DFT results

Formula & Case & Functional & Remark & Work of separation on the WSi$_2$ side of the interface, with the WSi$_2$ interfacial layer left behind [J m⁻²] \\
\hline
the coincidence interface of tetragonal WSi2(110) with Ti-terminated TiN(111) & matched at 4:9 surface cells, rotated by 0.2°, TiN strained by 1.2% and 0.4% & r²SCAN+rVV10 & not checked against measurements; an idealized interface & 4.88 \\